Compound, System, Functional, Remark, Formation energy referenced to gas-phase H₂O and H₂ [eV]
oxygen adatom on the (0001) face of ruthenium with a pre-existing C5H5 adlayer of 1.3 rings per nm², A = 1.59 nm², rev-vdW-DF2, this method missed its lab check on clean surfaces, -0.61